Q: What does HSE06 hybrid DFT give for a vacant O site paired with an In-for-Hf substitution in m-HfO2 (charge +2, spin 1/2, on the O site with 3 Hf at a mean 2.08 Å, about C1 symmetry, nucleus: Hf with 7 O at 2.03 to 2.23 Å, 2.19 Å from the atom with the most spin) (remark: the isotropic part lacks core polarization)?
A: The ¹⁷⁷Hf HFC principal value Aii (lowest in magnitude) is -12.8 MHz, the ¹⁷⁷Hf HFC principal value Aii (second largest in magnitude) is -13.5 MHz and the ¹⁷⁷Hf principal hyperfine coupling constant (largest in magnitude) is -14.1 MHz.